Calculated properties

* ZrTiCo2Sb2 [P-4m2]: BLYP heat of formation -0.63 eV/atom